Calculated properties

The reaction O-H* + O-Ta(OH)4* → (O)2Ta(OH)3* + H2O (condensation; following O-H* + TaCl5 → O-TaCl4* + HCl and then O-TaCl4* + H2O → O-TaCl3(OH)* + HCl and then O-TaCl3(OH)* + H2O → O-TaCl2(OH)2* + HCl and then O-TaCl2(OH)2* + H2O → O-TaCl(OH)3* + HCl and then O-TaCl(OH)3* + H2O → O-Ta(OH)4* + HCl; the grafted Ta is bonded to one O and two OH of the surface) on α-Al2O3(0001) bearing 15.3 bridging OH per nm² (hydroxylated) (1.37 nm² cell) was studied in rev-vdW-DF2//r2SCAN+rVV10 (remark: not checked against measurements), where its reaction energy (to the separated products) equals 0.69 eV, its reaction energy (to the separated products, at the best site found) equals 0.36 eV, its reaction energy (to the adsorbed products, before desorption) equals 0.40 eV and its desorption energy of the gaseous product equals 0.29 eV.

Within rev-vdW-DF2 on r2SCAN+rVV10 geometries, the reaction Si-CH3 + CH3OH → Si-OCH3 + CH4 of one molecule with one Si-CH3 bond in hydrogenated amorphous silicon carbide (a-SiC:H, 42 at.% H, Si40C44H60 cell) (at one 1.89 Å bond picked for a low product, with the attacked Si bonded to 4 C, and the leaving C to 3 H and 1 Si at angles of 104°, 109° and 122° to the bond) (remark: the same calculation in r2SCAN+rVV10 missed its lab check on reaction energies; the glass is a bond-switching model) is found to have a reaction energy (from the free gas and the empty glass, with the by-product removed to the gas, negative if favourable) of -1.39 eV.

the surface dissociation step H2(ad) → 2 H(ad) on rhodium(111) with a pre-existing fluorine coverage of 11.9 atoms per nm² (1.01 nm² cell) was studied in rev-vdW-DF2 (remark: not checked against measurements), where its reaction energy (each species adsorbed separately) equals 0.64 eV.

Within HSE06-D3(BJ)//r2SCAN+rVV10, the ligand transfer F* + TiCl4 → Cl* + TiFCl3, which hands Cl to a top La atom (originally bonded to 9 F; already with 2 Cl in place of as many F) on (0001)-oriented LaF3 surface (1.33 nm² cell) (remark: not checked against measurements; other bonds change too) is found to have a reaction energy (from the separated reactants to the separated products) of -0.35 eV, a reaction energy (from the separated reactants to the adsorbed products, before desorption) of -1.82 eV and a desorption energy of the gaseous product of 1.48 eV.

Within r2SCAN+rVV10//rev-vdW-DF2, O2* → 2 O* over hfac-covered Ir(111) at an hfac density of 1.9 nm⁻² (1.61 nm² cell, hfac: hexafluoroacetylacetonate) (remark: not checked against measurements) is found to have a reaction energy (each species adsorbed separately) of -2.48 eV.

Within r2SCAN+rVV10//rev-vdW-DF2, the reaction NiH(tmeda)Cl* + H* → Ni(tmeda)Cl* + H2* on Al-terminated NiAl(100) (tmeda: tetramethylethylenediamine) (remark: this method puts whole depositions too far uphill) is found to have a reaction energy (each species adsorbed separately) of 1.34 eV.

The reaction CCTBA → CO* + C11H10Co2O5* (dissociative adsorption) on monoclinic-phase HfO2(-111) with no adsorbates (1.31 nm² cell) was studied in r2SCAN+rVV10 (remark: not checked against measurements), where its reaction energy (from the separated reactants to the product) equals -0.13 eV and its reaction energy (from the separated reactants to the product, at the best site found) equals -1.22 eV.

Within RPBE//rev-vdW-DF2, the reaction AlCl4* → AlCl3* + Cl* on Al/Ru-terminated RuAl(110) (remark: this method puts whole depositions too far uphill) is found to have a reaction energy (each species adsorbed separately) of -0.41 eV.

the reaction Hf(N(CH3)2)(NH2)(Cp)* → Hf(N(CH3)2)Cp(NH)* + H* on Hf/N-terminated HfN(100) was studied in optB88-vdW//rev-vdW-DF2 (remark: this method puts whole depositions too far uphill), where its reaction energy (each species adsorbed separately) equals -0.66 eV.

Within r2SCAN+rVV10, the reaction H2 → H* + H* (dissociative adsorption) on clean rutile TiO2(110) (1.15 nm² cell) (remark: not checked against measurements; a product with both H on O may be much lower; sensitive to the slab's thickness) is found to have a reaction energy (from the separated reactants to the product) of 0.29 eV.

Within r2SCAN+rVV10//rev-vdW-DF2, the reaction HCOOH* → HCO* + OH* on Ru(0001) precovered with 1.3 dmbd per nm² (1.59 nm² cell, dmbd: 2,3-dimethylbutadiene) (remark: not checked against measurements; an adsorbed state may be short-lived) is found to have a reaction energy (each species adsorbed separately) of -0.50 eV.

The reaction I* + H* → HI(g) (recombinative desorption) at two neighbouring top atoms (Ge-I and Ge-H) on otherwise H-terminated Ge(111) (1.25 nm² cell) was studied in r2SCAN+rVV10 (remark: not checked against measurements), where its reaction energy (to the separated products) equals 2.73 eV.

Within optB88-vdW//rev-vdW-DF2, the reaction SiI3* → SiI2* + I* on Mo/Si-terminated tetragonal MoSi2(110) (remark: not checked against measurements) is found to have a reaction energy (each species adsorbed separately) of -0.27 eV.

The reaction CH3* + H* → CH4(g) (recombinative desorption) at two bonded surface atoms (Ga-CH3 and N-H) on biaxially strained GaN(10-10) (+1.5% in plane, otherwise clean) (1.35 nm² cell) was studied in ωB97M-V//r2SCAN+rVV10 (remark: not checked against measurements), where its reaction energy (to the separated products) equals 1.71 eV, its reaction energy (to the adsorbed products, before desorption) equals 1.43 eV and its desorption energy of the gaseous product equals 0.28 eV.

Within r2SCAN+rVV10//rev-vdW-DF2, the surface reaction Ni(tmeda)Cl2(a) + B(a) → Ni(tmeda)Cl(a) + BCl(a) on a Ni(111) slab (tmeda: tetramethylethylenediamine) (remark: this method puts whole depositions too far uphill) is found to have a reaction energy (each species adsorbed separately) of -1.27 eV.

The reaction N-H* + N-Ti(OiPr)3* → (N)2Ti(OiPr)2* + iPrOH (later ligand exchange; following N-H* + Ti(OiPr)4 → N-Ti(OiPr)3* + iPrOH; the grafted Ti is bonded to one NH of the surface) on β-Si3N4(0001) with respective NH2 and NH surface densities of 6.0 and 6.0 nm⁻² (1.50 nm² cell) was studied in HSE06-D3(BJ)//r2SCAN+rVV10 with a ωB97M-V cluster correction (remark: not checked against measurements; may be largely strain), where its reaction energy (to the separated products) equals 1.50 eV, its reaction energy (to the adsorbed products, before desorption) equals 0.91 eV and its desorption energy of the gaseous product equals 0.59 eV.

Within rev-vdW-DF2 on r2SCAN+rVV10 geometries, the reaction Si-O + HBr → Si-Br + H-O of one molecule with one Si-O bond in BPSG (Si28B6P4O75 model, Si:B:P = 14:3:2) (at one 1.62 Å bond picked for a low transition state, with the attacked Si bonded to 4 O, and the leaving O to 2 Si at an angle of 137° to the bond) (remark: the same calculation in r2SCAN+rVV10 missed its lab check on reaction energies; the glass is a bond-switching model) is found to have a reaction energy (from the free gas and the empty glass, negative if favourable) of 0.74 eV.

Within HSE06-D3(BJ)//r2SCAN+rVV10, the ligand transfer F* + HCOOH → HCOO* + HF, which hands HCOO to a top In atom (originally bonded to 3 O and 3 F) on fluorinated bixbyite In2O3(111), F areal density 3.4 × 10¹⁴ cm⁻² (1.78 nm² cell) (remark: not checked against measurements; the ligand ends on another atom) is found to have a reaction energy (from the separated reactants to the separated products) of -0.65 eV.

Within RPBE//r2SCAN+rVV10, the reaction SiH(NMe2)3 → SiH(NMe2)2* + NMe2* (dissociative adsorption) on adsorbate-free amorphous InGaZnO4 (1.16 nm² cell) (remark: not checked against measurements; one patch of a glass that a learned potential made) is found to have a reaction energy (from the separated reactants to the product) of 0.29 eV and a reaction energy (from the separated reactants to the product, at the best site found) of -1.32 eV.

the reaction SiCl2CH3* → SiClCH3* + Cl* on Si-terminated HfSi(210) (axes b < c < a) was studied in rev-vdW-DF2 (remark: not checked against measurements), where its reaction energy (each species adsorbed separately) equals -0.22 eV.

Within RPBE//rev-vdW-DF2, the reaction iPr-amd* → CH3CH(CH3)NCCH3* + CH3CH(CH3)N* on Al/Cu-terminated η2-CuAl(001) (axes b < c < a) (iPr-amd: N,N'-diisopropylacetamidinate) (remark: not checked against measurements) is found to have a reaction energy (each species adsorbed separately) of 0.15 eV.

Ti(C6H6)2(a) → Ti(C6H6)(a) + C6H6(a), Ti5Si3(0001), Si/Ti termination was studied in optB88-vdW//rev-vdW-DF2 (remark: this method puts whole depositions too far uphill; the program warned about an electronic state), where its reaction energy (each species adsorbed separately) equals -1.43 eV.

The etch step *AsH2 + *AsH → *As + AsH3(g) (AsH3 forming from AsH2 and a neighbouring AsH; once the site has reacted with 3 HBr) on InAs (110) surface, no adsorbates (1.57 nm² cell) was studied in HSE06-D3(BJ)//r2SCAN+rVV10 (remark: not checked against measurements; the initial surface may have a lower form), where its reaction energy (to the separated products) equals 0.99 eV and its reaction energy (to the adsorbed products, before desorption) equals 0.92 eV.

Within rev-vdW-DF2//r2SCAN+rVV10, the reaction F* + H* → HF(g) (recombinative desorption) at facing atoms of two dimer rows (Ge-F and Sn-H) on otherwise hydrogen-covered germanium (001)-(2×1) surface (2.56 nm² cell) (remark: not checked against measurements; a state with two lone dangling bonds may have a lower, spin-polarized form) is found to have a reaction energy (to the separated products) of 1.54 eV, a reaction energy (to the adsorbed products, before desorption) of 1.04 eV and a desorption energy of the gaseous product of 0.50 eV.

*CH3N(CH)CH2 → *CH3N(CH)CH + *H over Pt(111) was studied in rev-vdW-DF2 (remark: not checked against measurements), where its reaction energy (each species adsorbed separately) equals 0.00 eV.

the reaction Al(C2H5)(Cp)* → Al(C2H5)* + (Cp)* on Al-terminated D023-ZrAl3(110) was studied in optB88-vdW//rev-vdW-DF2 (remark: this method puts whole depositions too far uphill), where its reaction energy (each species adsorbed separately) equals -0.25 eV.

Within r2SCAN on r2SCAN+rVV10 geometries, the reaction Si-O + HCl → Si-Cl + H-O of one molecule with one Si-O bond in non-crystalline Al2SiO5 (at one 1.6 Å bond picked for a low transition state, with the attacked Si bonded to 4 O, and the leaving O to 1 Si and 1 Al at an angle of 115° to the bond) (remark: the same calculation in r2SCAN+rVV10 missed its lab check on reaction energies; a learned potential made the glass; other bonds change too; the search is unsure in glasses with a metal; the molecule falls apart with no barrier; the attacked bond doesn't fully break) is found to have a reaction energy (from the free gas and the empty glass, negative if favourable) of 0.71 eV.

The etch step Cl(g) → Cl (on the site's own Si and its neighbour Si), with the surface's Si-Si (the named bond) parted (the first reaction of Cl• near the Si-Si dimer bond of (*Si)2(*SiCl)SiCl; doped with As; As in place of a subsurface Si, two bonds from the site) on silicon (100) surface in the 2×1 reconstruction with one chlorine atom at each end of every dimer (1.18 nm² cell) was studied in RPBE//r2SCAN+rVV10 (remark: not checked against measurements; a state is metallic, and so sensitive to the k-mesh; for very heavy doping, and the dopant's effect is uncertain by about 0.1 eV; without the halogen atom's spin-orbit coupling), where its reaction energy (from the separated reactants to the product) equals -1.72 eV.

the reaction Ti(CH3)(Cp)* → Ti(Cp)* + CH3* on Si/Ti-terminated C54-TiSi2(131) (axes a < b < c) was studied in RPBE//rev-vdW-DF2 (remark: this method puts whole depositions too far uphill), where its reaction energy (each species adsorbed separately) equals 0.54 eV.

Within rev-vdW-DF2, SiH2Cl2* scission to SiH2Cl* + Cl* on Si-terminated IrSi (011) (axis convention b < a < c) precovered by 19.1 Ir nm⁻² (1.57 nm² cell) (remark: not checked against measurements; the surface itself rearranges; it may split as it lands; an adsorbed state may be short-lived) is found to have a reaction energy (each species adsorbed separately) of -1.34 eV.

the surface reaction H2O_ads → OH_ads + H_ads on Mo(110) with 4.5 × 10¹⁴ cm⁻² of preadsorbed N(CH3)2 (1.12 nm² cell) was studied in rev-vdW-DF2 (remark: not checked against measurements), where its reaction energy (each species adsorbed separately) equals -1.49 eV.

Within HSE06-D3(BJ)//r2SCAN+rVV10, the etch step (*As)2(*AsBr)GaBr → the surface without it + GaBr(g) (GaBr leaving; once the site has reacted with 1 Br2) on bare (110)-oriented GaAs substrate (1.35 nm² cell) (remark: not checked against measurements; it's only for a move to another site) is found to have a reaction energy (to the adsorbed products, before desorption) of 1.66 eV.